Computed values

HSEsol predicts that MnCoPtGa(1 1 0) surface in F-43m, #216 (8.4 Å slab) has a calculated energy band gap of 0.00 eV.
PBEsol+DMFT predicts that Ge_Sn in inverse Heusler Mn2RuSn (1 out of 8) has a maximum long-time d-shell magnetic moment in the paramagnetic phase of 3.703 μ_B and a maximum equal-time d-shell moment of 3.835 μ_B.
r2SCAN gives V_S⁰ (next to 4 Cd) in PbCd5S3Se3 in Cm, #8 (cell size N_atoms = 36) an average outward relaxation of the first-neighbor shell around the defect of -0.250 Å and a maximum change in position of a host atom of 0.844 Å.
PBEsol predicts that the (110) surface of IrCoCuAl in F-43m (8.2 Å film) has a specific surface energy of 2.16 J/m2.
r2SCAN predicts that the (100) surface of TaMoSi in Pnma (3.4 Å film) has a calculated energy band gap of 0.00 eV.
HSE06 predicts that YIrO4(0 0 1) surface in P21/c, #14 (7.2 Å slab) has an E_vac − E_CBM of 4.78 eV.
optB88-vdW predicts that Sb_Pt (next to 3 Pt and 3 Te) in Pt2Te3 in R-3m, #166 (1 out of 16) (remark: doubtful: it includes the strain energy of another functional's geometry) has a substitutional energy of 1.22 eV.
PBEsol+DMFT predicts that P substituting for O (site 2 of 3) in Sr2MnGe2O7 in P-421m (1 in 28) has a maximum long-time d-shell magnetic moment in the paramagnetic phase of 4.823 μ_B and a maximum equal-time d-shell moment of 4.840 μ_B.